Crystal & Theory & Remark & Result \\
\hline
tetragonal YSi$_2$(001) on top of ZnTe(110), lattice match 2 & r²SCAN+rVV10 with HSE06 band edges & this method failed a lab check: a barrier's change between two metals on one substrate & Schottky barrier Φ$_n$ 1.13 eV; Schottky barrier Φ$_p$ 0.904 eV \\
TiN(100) on top of CaO(100) & r²SCAN+rVV10 with HSE06 band edges & this method failed a lab check: a barrier's change between two metals on one substrate & Schottky barrier Φ$_n$ 1.69 eV; Schottky barrier Φ$_p$ 3.62 eV \\
TiN(100) on top of LuNiSb(110) & r²SCAN+rVV10 with HSE06 band edges & this method failed a lab check: a barrier's change between two metals on one substrate & Schottky barrier Φ$_n$ 0.413 eV; Schottky barrier Φ$_p$ -0.0687 eV \\
In(101)/Ca-terminated CaZrO$_3$(010) interface & r²SCAN+rVV10 with HSE06 band edges & - & Schottky barrier Φ$_n$ 1.63 eV \\
1L MoSe$_2$/RhTe$_2$ & r²SCAN+rVV10 with HSE06 band edges & this method failed a lab check: a barrier's change between two contacts, against spectra & Schottky barrier Φ$_n$ 1.01 eV; Schottky barrier Φ$_p$ 0.793 eV \\
P21/m NbSe3(001) on Fd-3m Gd2Ti2O7(110) & r²SCAN+rVV10 with HSE06 band edges & this method failed a lab check: a barrier's change between two metals on one substrate; 4f levels left out & Schottky barrier Φ$_n$ 0.477 eV; Schottky barrier Φ$_p$ 4.01 eV \\
P63/mmc Hf(10-10) on Pmc21 AlGaN2(010) [wurtzite (10-10)], fit 3 & r²SCAN+rVV10 with HSE06 band edges & this method failed a lab check: a barrier's change between two metals on one substrate & Schottky barrier Φ$_n$ 1.44 eV; Schottky barrier Φ$_p$ 2.95 eV \\
HoS(100) on top of GaAs(110) & r²SCAN+rVV10 with HSE06 band edges & this method failed a lab check: a barrier's change between two metals on one substrate; 4f levels left out & Schottky barrier Φ$_n$ 1.01 eV; Schottky barrier Φ$_p$ 0.298 eV \\
Im-3m Mo(110) on C2/m Al2O3(100), fit 2 & r²SCAN+rVV10 with HSE06 band edges & this method failed a lab check: a barrier's change between two metals on one substrate & Schottky barrier Φ$_n$ 2.06 eV; Schottky barrier Φ$_p$ 4.58 eV \\
PtTe$_2$(0001) on top of WSe$_2$(0001) & r²SCAN+rVV10 with HSE06 band edges & this method failed a lab check: a barrier's change between two metals on one substrate & Schottky barrier Φ$_n$ 0.741 eV; Schottky barrier Φ$_p$ 0.675 eV \\
Nb(110) on top of KDyS$_2$(10-14) & r²SCAN+rVV10 with HSE06 band edges & this method failed a lab check: a barrier's change between two metals on one substrate; 4f levels left out & Schottky barrier Φ$_n$ 0.517 eV; Schottky barrier Φ$_p$ 2.64 eV \\
Ag(111) on top of t-HfO$_2$(001) & r²SCAN+rVV10 with HSE06 band edges & this method failed a lab check: a barrier's change between two metals on one substrate & Schottky barrier Φ$_n$ 1.64 eV; Schottky barrier Φ$_p$ 4.67 eV \\
1L α-In$_2$Se$_3$ (octahedral In down)/Co(0001) & r²SCAN+rVV10 with HSE06 band edges & the sheet didn't stay whole; this method failed a lab check: a barrier's change between two contacts, against spectra & Schottky barrier Φ$_n$ -0.272 eV; Schottky barrier Φ$_p$ 1.81 eV \\
W(110)/LaScO$_3$(100) interface & r²SCAN+rVV10 with HSE06 band edges & - & Schottky barrier Φ$_n$ 1.58 eV \\
Mo$_5$Si$_3$(101) on top of trigonal GeO$_2$(10-10), lattice match 3 & r²SCAN+rVV10 with HSE06 band edges & this method failed a lab check: a barrier's change between two metals on one substrate & Schottky barrier Φ$_n$ 0.995 eV; Schottky barrier Φ$_p$ 4.44 eV \\
V$_2$AlC(10-10) on top of CaTe(100) & r²SCAN+rVV10 with HSE06 band edges & this method failed a lab check: a barrier's change between two metals on one substrate & Schottky barrier Φ$_n$ 0.915 eV; Schottky barrier Φ$_p$ 1.11 eV \\
In(101) on top of BeAl$_2$O$_4$(100) & r²SCAN+rVV10 with HSE06 band edges & this method failed a lab check: a barrier's change between two metals on one substrate & Schottky barrier Φ$_n$ 4.50 eV; Schottky barrier Φ$_p$ 3.90 eV \\
SiGe(001) covered by Tl & r²SCAN with HSE06 band edges & - & Schottky barrier Φ$_n$ 0.847 eV; Schottky barrier Φ$_p$ 0.187 eV \\
La$_2$BiO$_2$(101) on top of CaPtO$_3$(010) & r²SCAN+rVV10 with HSE06 band edges & this method failed a lab check: a barrier's change between two metals on one substrate & Schottky barrier Φ$_n$ 1.60 eV; Schottky barrier Φ$_p$ 1.51 eV \\
Ag(100) on top of CuNbO$_3$(110) & r²SCAN+rVV10 with HSE06 band edges & this method failed a lab check: a barrier's change between two metals on one substrate & Schottky barrier Φ$_n$ 0.222 eV; Schottky barrier Φ$_p$ 2.02 eV \\
Cu(100) on top of KHoS$_2$(10-11) & r²SCAN+rVV10 with HSE06 band edges & this method failed a lab check: a barrier's change between two metals on one substrate; 4f levels left out & Schottky barrier Φ$_n$ 0.715 eV; Schottky barrier Φ$_p$ 2.47 eV \\
Au(100) on top of RuS$_2$(100) & r²SCAN+rVV10 with HSE06 band edges & this method failed a lab check: a barrier's change between two metals on one substrate & Schottky barrier Φ$_n$ 0.251 eV; Schottky barrier Φ$_p$ 1.50 eV \\
WC(10-10) on top of La$_2$O$_2$Te(103) & r²SCAN+rVV10 with HSE06 band edges & this method failed a lab check: a barrier's change between two metals on one substrate & Schottky barrier Φ$_n$ 1.78 eV; Schottky barrier Φ$_p$ 0.833 eV \\
TiAl(101)/baddeleyite-structured HfO$_2$(111) interface & r²SCAN+rVV10 with HSE06 band edges & - & Schottky barrier Φ$_n$ 1.29 eV \\
Ti$_5$Se$_4$(100) on top of AlGaN$_2$(010) [wurtzite (10-10)] & r²SCAN+rVV10 with HSE06 band edges & this method failed a lab check: a barrier's change between two metals on one substrate & Schottky barrier Φ$_n$ 2.13 eV; Schottky barrier Φ$_p$ 2.26 eV \\
LaZn(100) on top of KNdS$_2$(10-14) & r²SCAN+rVV10 with HSE06 band edges & this method failed a lab check: a barrier's change between two metals on one substrate; 4f levels left out & Schottky barrier Φ$_n$ 0.616 eV; Schottky barrier Φ$_p$ 2.46 eV \\
Cmcm NiB(110) on P4/nmm LaCuOS(102) & r²SCAN+rVV10 with HSE06 band edges & this method failed a lab check: a barrier's change between two metals on one substrate & Schottky barrier Φ$_n$ 2.23 eV; Schottky barrier Φ$_p$ 0.623 eV \\
Ge(111) covered by Zr$_5$Si$_3$ & r²SCAN with HSE06 band edges & - & Schottky barrier Φ$_n$ 0.409 eV; Schottky barrier Φ$_p$ 0.243 eV \\
Ti(0001) on top of InSe(0001) [P-6m2] & r²SCAN+rVV10 with HSE06 band edges & this method failed a lab check: a barrier's change between two metals on one substrate & Schottky barrier Φ$_n$ 0.640 eV; Schottky barrier Φ$_p$ 0.462 eV \\
1L ZrS$_2$/V(100) & r²SCAN+rVV10 with HSE06 band edges & the sheet didn't stay whole; this method failed a lab check: a barrier's change between two contacts, against spectra & Schottky barrier Φ$_n$ 0.815 eV; Schottky barrier Φ$_p$ 1.17 eV \\
1L MoSe$_2$/Re(0001) & r²SCAN+rVV10 with HSE06 band edges & this method failed a lab check: a barrier's change between two contacts, against spectra & Schottky barrier Φ$_n$ 0.675 eV; Schottky barrier Φ$_p$ 1.13 eV \\
Fm-3m Pd(100) on P4/nmm ThOS(001) & r²SCAN+rVV10 with HSE06 band edges & this method failed a lab check: a barrier's change between two metals on one substrate & Schottky barrier Φ$_n$ -0.0110 eV; Schottky barrier Φ$_p$ 1.86 eV \\